Simulation summary

(101) surface of low cristobalite (SiO2) carrying 2.4 Me3SiO and 2.4 OH groups per nm², band of the rock of CH3 bonded to Si (mixed with the antisymmetric Si-C stretch of CH3 bonded to Si; the 3rd highest in wavenumber of 3 such; one mode per cell) at the reacting site after the step O-H* + HfCl4 → O-HfCl3* + HCl, supercell cross-section 1.6 nm²; PBEsol (remark: not checked against measurements; one of several forms of this termination; the product may have lower forms); infrared intensity (per cell, field normal to the surface): 0.0 km/mol